DFT results

gas-phase reaction TaH4 → TaH3 + H | ωB97M-V//PBE0-D3(BJ) (remark: not checked against measurements; spin-orbit coupling is treated only roughly) | bond dissociation enthalpy at 298 K 306.2 kJ mol⁻¹ | ΔG (298 K, 1 bar) 272 kJ mol⁻¹ | ΔG (500 K, 1 bar) 249 kJ mol⁻¹ | ΔG (700 K, 1 bar) 225 kJ mol⁻¹
orthorhombic Hf0.5Zr0.5O2(100) slab supported on non-crystalline SiO2, O vacancy (charge +2; 3.3 Å into the amorphous SiO2 from the interface; nearest its centre are Si at 2.2 Å, O at 2.3 Å and O at 2.7 Å) in a stack | PBEsol on HSE06 geometries (remark: atoms' shifts narrowly missed their lab check; one small model of the interface; the alloy is an ordered stand-in) | initial-state Si 2p XPS shift produced by the defect at a single atomic site 2.8 Å from its center 2.08 eV | defect-induced O 1s BE shift without final-state effects (one atom 3.3 Å from the defect center, lower signed value of the 2 site types there) 1.29 eV | defect-induced chemical shift of the oxygen 1s binding energy (initial state, one atom, higher-valued of 2 environments at 3.3 Å from the defect centre) 1.66 eV | defect-induced O 1s BE shift without final-state effects (one atom 3.5 Å from the defect center, lower signed value of the 2 site types there) 0.40 eV | defect-induced chemical shift of the oxygen 1s binding energy (initial state, one atom, higher-valued of 2 environments at 3.5 Å from the defect centre) 0.73 eV | defect-induced O 1s BE shift without final-state effects (one atom 3.6 Å from the defect center, lower signed value of the 2 site types there) 0.51 eV
single Cu adatom on the Cu_0.75Ga_0.25 surface alloy on Cu(111) (alloyed in the top layer only) | DFT-PBEsol (remark: the same calculation in r2SCAN+rVV10 missed its lab check on metal adatoms; the added element's arrangement is assumed) | adsorption energy referenced to the isolated gas-phase atom (negative if bound) -3.013 eV
amorphous Ga-Zn-O with Ga:Zn = 1:1, Zn atom (bonded to 4 O; 3.76 Å from the defect) at an O vacancy (charge 0; the missing O was bonded to 2 Ga and 2 Zn; nearest metals Ga at 1.4 Å, Ga at 1.6 Å, Zn at 2.3 Å, Zn at 2.8 Å and Zn at 2.9 Å) | DFT-r2SCAN (remark: not checked against measurements; a learned potential made the glass; with the core hole its sign may differ) | initial-state zinc 1s core-electron binding energy minus its mean value in the film without defects -0.18 eV | initial-state zinc 1s core-electron binding energy minus that of the same atom without the defect 0.15 eV
elementary step Ru(C2H5)F4(ads) + H(ads) → RuF4(ads) + C2H6(ads) on the Al-terminated (100) surface of RuAl | RPBE//rev-vdW-DF2 (remark: this method puts whole depositions too far uphill) | energy of reaction with all species adsorbed separately -0.38 eV
beta-Si3N4, silicon-site sodium (Na_Si), charge -3 | r2SCAN + T-matrix (remark: not checked against measurements; the defect's scattering is probably a little low; a weak resonance can come from the cell's size; this method makes the pure crystal's conductivity far too high) | frequency of resonant phonon scattering 4.0 THz
non-crystalline HfO2 with 6.7 surface OH groups per square nanometer, reaction O-H* + SiPh(OMe)3 → O-SiPh(OMe)2* + MeOH (SiPh(OMe)3 = trimethoxy(phenyl)silane), 1.19 nm² cell | r2SCAN+rVV10 (remark: not checked against measurements; one patch of a glass that a learned potential made) | ΔE, separated reactants → adsorbed products -1.34 eV | reaction energy to the fully separated products, referenced to the separated reactants -0.68 eV | reaction energy for desorption of the gaseous product 0.66 eV
adsorbed Ru monomer on the clean (001) surface of beta-Mo2N | rev-vdW-DF2 | shortest interatomic distance to Mo at the equilibrium adsorption site (lowest in energy) 2.40 Å | height above the topmost atom of the clean surface at the most stable adsorption site 1.33 Å | net Bader charge at the lowest-energy adsorption site -0.49 e | size of the adatom's Hirshfeld spin moment at its lowest-energy binding site 0.00 μB
non-crystalline SiO2 with 4.1 surface OH groups per square nanometer, CF3C2H4SH adsorbed, 1.45 nm² cell, gas at 10 Pa | transition-state theory on rev-vdW-DF2//r2SCAN+rVV10 (remark: not checked against measurements; one patch of a glass that a learned potential made; the slab has a lower form) | log10 θ_eq of the intact molecule at 250 °C, neglecting reactions -7.5
HBr/GaAs(110) adsorption system with a bare substrate, coverage 0.74 per nm², intact | r2SCAN+rVV10 (remark: at best metastable, as a reacted form is lower in r2SCAN+rVV10) | E_def,surf 0.03 eV | molecular deformation energy on adsorption 0.00 eV | interaction energy of the deformed adsorbate and surface -0.42 eV | non-local dispersion part of the adsorption energy -0.15 eV | zero-point vibrational energy difference upon adsorption 0.03 eV | maximum harmonic frequency of the adsorbate 2546 cm⁻¹
gas-phase reaction YCp3(thf) → YCp3 + THF, thf: tetrahydrofuran | a collision-limit estimate on ωB97M(2)//PBE0-D3(BJ) (remark: not checked against measurements) | upper bound on log10(k∞/s⁻¹) at 200 °C 11.2 | upper bound on log10(k∞/s⁻¹) at 300 °C 12.4
periclase (MgO), magnesium-site boron (B_Mg), charge +1, B relaxed off the site, no free-carrier scattering, 1e20 defects/cm³ | r2SCAN + T-matrix and Boltzmann transport (remark: this method missed its lab check on dopants that give free carriers; the defect's scattering is probably a little low) | κ_L at 200 K 60.6 W m⁻¹ K⁻¹ | κ_L at 400 K 30.9 W m⁻¹ K⁻¹ | κ_L at 600 K 20.6 W m⁻¹ K⁻¹
low-density amorphous InGaZnO4 (5.53 g/cm³), O vacancy holding one H (charge 0; as H on metal; the missing O was bonded to 1 In, 2 Ga and 1 Zn; nearest metals Ga at 1.8 Å, In at 2.5 Å, Ga at 2.6 Å, Zn at 2.6 Å and Zn at 3.3 Å) | DFT-HSE06 (remark: not checked against measurements; a learned potential made the glass; it may ionize in a larger cell) | E(q) − [E(q+1) + E(q−1)]/2 (positive means charge state q is never stable) 0.72 eV
Cl on the Al site at the coincidence interface between NiAl(110) and Si-terminated 3C-SiC(111), substituting for Al 0.6 Å from the interface plane, one solute atom per 1.16 nm², matched at 10:14 surface cells, rotated by 10.9°, SiC strained by 1.4% and -0.6% | DFT-r2SCAN (remark: not checked against measurements; an idealized interface, with no sites tried inside the SiC; the solute relaxes over 1 Å off that site) | segregation energy relative to a substitutional site in bulk NiAl (negative = favorable segregation) -2.30 eV
chlorine on the Ni sublattice at the Σ3 (111)[1-10] symmetric tilt grain boundary in NiAl with the CsCl structure, 7.04 solute atoms per nm² | r2SCAN + Landauer transport (remark: this method missed its lab check on pure metals' clean boundaries; the solute changed the boundary's structure; the solute may have parted the grains; may not be converged) | increase in resistance-area product over the clean boundary 13.7 fΩ m² | areal resistance 14.4 fΩ m² | 1 − T̄ (T̄ = mean electron transmission probability) 93.9 % | Landauer–Büttiker conductance per unit area 0.06541 ×10¹⁵ S/m²
reaction Rh(acac)3* → Rh(CH3C(O)CHC(CH2)O)(acac)2* + H* on Rh(111) precovered with 0.6 acac per nm², 1.57 nm² cell, acac: acetylacetonate | rev-vdW-DF2 (remark: this method missed its lab check on clean surfaces' barriers) | forward activation barrier from the adsorbed reactant 0.37 eV | ΔΔE_TS (covered − clean, each vs. gas phase) -0.07 eV
TiN (No. 225), Nb substituting for Ti at the unstable stacking fault for 1/2[1-10] slip on (110) | PBEsol on r2SCAN geometries (remark: not checked against measurements) | ΔE_seg (site adjacent to the fault plane, nearest position, negative = segregation favored) -0.130 eV
perovskite BaSnO3, (001) film at 0% biaxial strain, space group Pm-3m | r2SCAN+rVV10 (remark: not checked against measurements) | average bond length d_av of Ba 2.914 Å | shortest Ba bond length 2.914 Å | effective number of neighbours coordinating barium 12.0 | max. Ba displacement from ideal site 0.00 Å | average bond length d_av of Sn 2.060 Å | shortest Sn bond length 2.060 Å
otherwise H-covered InN(0001), reaction GaH(g) + NH2* → NH(GaH2)* (insertion in a surface bond) at a surface In atom, H on three top atoms in four, a neighbouring In bears H, 1.30 nm² cell | HSE06-D3(BJ)//r2SCAN+rVV10 (remark: not checked against measurements; the surface rearranged as it relaxed) | ΔE_ads before reaction (negative if bound) -3.01 eV | product energy referenced to the separated reactants -1.77 eV
amorphous Al2O3 with 7.2 OH per nm², reaction O-H* + SiH2Cl2 → O-SiH2Cl* + HCl, 1.11 nm² cell | optB88-vdW//r2SCAN+rVV10 (remark: r2SCAN+rVV10 missed its lab check on barriers; one patch of a glass that a learned potential made; other bonds change too; the saddle covers only part of the step; the slab has a lower form) | ΔE‡ relative to the separated reactants -0.88 eV
Pca2₁ ZrO2 with 6.25% Ni on cation sites, compensated by vacancies on 3.12% of O sites, stress-free, one quasi-random Zr30Ni2O62 cell | r2SCAN+rVV10 | volume/cation 33.80 Å3 | mean displacement of the anions along the polar axis from the cubic fluorite positions 0.231 Å | spin-only net moment per cell, calculation started from ferromagnetic alignment 4 μB
the hcp Ru(0001) / 7 N atoms per nm² / hcp Ru(0001) junction, listed from the bottom up, close-packed rows parallel | LAK + Landauer transport (remark: the same calculation in r2SCAN missed its lab check on sharp joins of pure metals; an idealized interface) | areal resistance 0.590 fΩ m² | 1 − T̄ (T̄ = mean electron transmission probability) 50.2 % | Landauer–Büttiker conductance per unit area 0.8505 ×10¹⁵ S/m²
gas-phase ion-pair formation e⁻ + SbPhCl2 → SbCl2⁻ + Ph⁺ + e⁻ | B2GP-PLYP-D3(BJ)//ωB97X-D3(BJ) (remark: not checked against measurements; a ground state's spin is unsure) | thermochemical threshold E_th(0 K) 9.35 eV
As on an interfacial Si site (coincidence interface, Si-terminated CoSi2(111) / β-Si3N4(0001)), one solute atom per 0.49 nm², matched at 4:1 surface cells, rotated by 0°, Si3N4 strained by -1.2% and -1.2% | DFT-r2SCAN (remark: this method missed its lab check; an idealized interface, with no sites tried inside the Si3N4; the fracture surfaces are metastable) | Rice-Wang change in work of separation per solute atom, solute on the CoSi2 fracture surface (negative if embrittling) -1.38 eV | change in interfacial work of separation ΔW_sep per area, solute on the CoSi2 side after fracture -0.45 J/m²
gas-phase dissociative electron attachment e⁻ + GeH2Et → GeHEt + H⁻ | B2GP-PLYP-D3(BJ)//ωB97X-D3(BJ) (remark: not checked against measurements) | thermochemical threshold E_th(0 K) 1.84 eV
amorphous In-Ga oxide (In:Ga = 3:1), Ga atom (neighbours O at 1.79, 1.86 and 1.87 Å; H at 1.61 Å; nearest metal In at 2.99 Å; 1.61 Å from the defect) at an O vacancy holding two H (charge +2; as one H on metal and a hydroxyl; the missing O was bonded to 1 In and 2 Ga; nearest metals In at 1.8 Å, Ga at 1.8 Å, Ga at 2.7 Å, Ga at 2.9 Å and Ga at 3.5 Å) | LAK on r2SCAN geometries (remark: such values missed their lab check; a learned potential made the glass) | C_Q(⁷¹Ga) -15.8 MHz | quadrupolar asymmetry 0.50
WC (No. 187), freestanding 1.77-nm-thick (10-10)-oriented thin film, 14 atomic layers, unlike faces with the top one C-terminated | RPBE on rescaled r2SCAN geometries (remark: not checked against measurements) | excess energy with respect to bulk at 0 K 0.256 eV atom⁻¹ | effective surface energy γ_eff at 0 K (excess energy per nominal area) 3.42 J/m²
polar orthorhombic (Pca21) HfO2 with Ca on 3.12% of the cation sites and compensating vacancies on 1.56% of the O sites, (111) film at -2% biaxial strain, one quasi-random Hf31CaO63 cell, uniform polarization reversal with the polar and spacer layers swapping roles | DFT-r2SCAN (remark: the same calculation in r2SCAN+rVV10 missed its lab check; real films switch at far lower fields) | intrinsic E_c from the steepest slope of the path (forward) 12.4 MV/cm | intrinsic E_c from the steepest slope of the path (backward) 8.6 MV/cm
(2×1)-reconstructed Si(100) surface with each dimer atom capped by one F, C atom (in C2H6In; bonded to 3 H and In; one of 2 alike) of reacted InMe3 (split into C2H6FIn (with F from the slab, with no bond to the surface) and CH3 (on Si)), coverage 0.85 per nm² | PBEsol ΔSCF on r2SCAN+rVV10 geometries (remark: its lab check passed, but had no case like this; other products may be lower) | C 1s binding energy (referenced to the vacuum level of the adsorbate-free surface, calibrated to one measured line) 289.83 eV
Si vacancy near the Si4O5N2/Si(001) interface, 8.9 Å into the Si from interface 2, at a site bonded to 4 Si, Fermi level at the VBM of Si, against Si | DFT-r2SCAN (remark: one site in one model; the defect moves or rebonds away from this site; not checked against measurements) | defect formation energy in charge state -2 5.29 eV
adlayer of atomic N on Al-terminated D023-ZrAl3(110), 1.47 nm² cell | r2SCAN+rVV10//rev-vdW-DF2 (remark: not checked against measurements; the surface itself rearranges; lies above a mixture of thinner and denser layers in rev-vdW-DF2) | average formation energy per adsorbed species at 4.1 per square nanometre, relative to N2 in the gas phase -1.35 eV | average formation energy per adsorbed species at 6.1 per square nanometre, relative to N2 in the gas phase -1.29 eV
dissociation of an isolated GeF2Br molecule into GeF2 and Br⁻ upon capture of a free electron | PBE0-D3(BJ)//ωB97X-D3(BJ) (remark: not checked against measurements) | thermochemical threshold E_th(0 K) -2.04 eV